Calculations on Ba5Nb2V2O15 (P-3m1) with PBE+U yield a maximum local spin moment of 0.000 Bohr magnetons.